First-principles data

Q: What does r2SCAN meta-GGA give for BaSr2Al6 (P6/mmm)?
A: The 5p orbital population per Ba atom (occupied states) is 6.0, the occupied Ba 5p band center relative to the Fermi level is -13.48 eV, the 3p orbital population per Al atom (occupied states) is 2.6 and the occupied Al 3p band center relative to the Fermi level is -1.72 eV.

Q: What does r2SCAN meta-GGA give for NbMnB4 (P6/mmm)?
A: The modulus of the manganese nuclear quadrupole coupling e²Qq/h is 17.1 MHz, the highest zero-field quadrupole resonance frequency of the Mn nuclei is 5.14 MHz, the EFG V_zz (B) is 0.64 ×10²¹ V/m², the boron electric field gradient (EFG) asymmetry parameter is 0.00, the modulus of the boron nuclear quadrupole coupling e²Qq/h is 0.631 MHz and the highest zero-field quadrupole resonance frequency of the B nuclei is 0.316 MHz.

Q: What does HSE06 hybrid DFT give for C24H40N2O12 (P-1)?
A: The calculated band-gap energy is 3.2 eV.

Task: estimate the r²SCAN+rVV10 result for RbMnSbSe3 (Cmc21).
Answer: mean atoms-in-molecules (AIM) charge on Rb 0.81 e, mean atoms-in-molecules (AIM) charge on Mn 1.06 e, mean atoms-in-molecules (AIM) charge on Sb 1.02 e and mean atoms-in-molecules (AIM) charge on Se -0.96 e

Q: What does r2SCAN meta-GGA give for Mo2As3 (C2/m)?
A: The Drude plasma energy ħΩ_p is 2.06 eV, the Fermi-surface rms average of v_F is 2.78 ×10⁵ m/s, the ρ_0 × λ is 35.6 ×10⁻¹⁶ Ω m², the lowest Drude plasma frequency is 1.53 eV, the largest principal value of ω_p is 2.44 eV and the ρλ product along the best axis is 27.8 ×10⁻¹⁶ Ω m².

Q: What does r2SCAN meta-GGA give for NbRuB (P-62m)?
A: The 4d orbital population per Nb atom (occupied states) is 4.0, the occupied Nb 4d band center relative to the Fermi level is -3.54 eV, the 4d orbital population per Ru atom (occupied states) is 7.1, the occupied Ru 4d band center relative to the Fermi level is -3.73 eV, the 2p orbital population per B atom (occupied states) is 2.5 and the occupied B 2p band center relative to the Fermi level is -4.09 eV.

Q: What does r2SCAN meta-GGA give for HfTaFe (I4mm)?
A: The C_abs/V of a small sphere in water (400–700 nm) is 11 μm²/μm³ and the C_abs/V of a small sphere in water (700–1350 nm) is 4.3 μm²/μm³.

Q: What does r2SCAN meta-GGA give for Y2Sc3S6 (C2/m)?
A: The R(450 nm) is 10 %, the R(550 nm) is 7 %, the R(633 nm) is 26 % and the R(650 nm) is 31 %.